r2SCAN+rVV10 with HSE06 band edges run on F-43m BP(110) on F-43m TaRuSb(110) finished: valence offset (film less substrate) = 0.196 eV, conduction offset (film less substrate) = 0.899 eV
r2SCAN+rVV10 with HSE06 band edges run on monoclinic Al2O3(100)/CdTe(100) interface finished: valence offset (film less substrate) = -3.49 eV, conduction offset (film less substrate) = 1.86 eV
r2SCAN+rVV10 with HSE06 band edges run on K2PtS2(011)/BaMoO4(001) interface finished: valence offset (film less substrate) = 3.50 eV, conduction offset (film less substrate) = 0.383 eV
r2SCAN+rVV10 with HSE06 band edges run on Cu2O(111)/K3As(0001) interface finished: valence offset (film less substrate) = -0.0577 eV, conduction offset (film less substrate) = 1.17 eV
r2SCAN+rVV10 with HSE06 band edges run on KBr(100)/Ge(100) interface finished: valence offset (film less substrate) = -3.20 eV, conduction offset (film less substrate) = 1.65 eV
r2SCAN+rVV10 with HSE06 band edges run on ZrS3(001)/BaHI(001) interface finished: valence offset (film less substrate) = -0.522 eV, conduction offset (film less substrate) = -2.05 eV
r2SCAN+rVV10 with HSE06 band edges run on BaSi2O5(100)/Cu2HgSiSe4(010) interface finished: valence offset (film less substrate) = -0.908 eV, conduction offset (film less substrate) = 4.73 eV
r2SCAN+rVV10 with HSE06 band edges run on P-3m1 HfS2(0001) on R-3 ZnPdF6(0001) finished: valence offset (film less substrate) = 3.05 eV, conduction offset (film less substrate) = 0.996 eV
r2SCAN+rVV10 with HSE06 band edges run on RbGeI3(100)/CuInS2(110) interface finished: valence offset (film less substrate) = 1.09 eV, conduction offset (film less substrate) = 0.257 eV
r2SCAN+rVV10 with HSE06 band edges run on P4/nmm SrHBr(001) on P42/mnm SnO2(100) finished: valence offset (film less substrate) = 2.01 eV, conduction offset (film less substrate) = 3.93 eV
r2SCAN+rVV10 with HSE06 band edges run on hexagonal GaN(11-20)/Al6Ge5(10-11) interface finished: valence offset (film less substrate) = -1.86 eV, conduction offset (film less substrate) = 0.536 eV
r2SCAN+rVV10 with HSE06 band edges run on CaF2(111)/hexagonal MoTe2(0001) interface finished: valence offset (film less substrate) = -4.12 eV, conduction offset (film less substrate) = 4.16 eV
r2SCAN+rVV10 with HSE06 band edges run on Ba2CaWO6(101)/WSe2(0001) interface finished: valence offset (film less substrate) = 0.532 eV, conduction offset (film less substrate) = 3.36 eV
r2SCAN+rVV10 with HSE06 band edges run on GaAs(110)/Sc4C3(110) interface finished: valence offset (film less substrate) = -0.950 eV, conduction offset (film less substrate) = -0.614 eV
r2SCAN+rVV10 with HSE06 band edges run on Na2O(110)/CuInS2(110) interface finished: valence offset (film less substrate) = -1.85 eV, conduction offset (film less substrate) = 0.553 eV
r2SCAN+rVV10 with HSE06 band edges run on Fddd SrN6(113) on I-42d CuInS2(101) finished: valence offset (film less substrate) = -1.86 eV, conduction offset (film less substrate) = 1.87 eV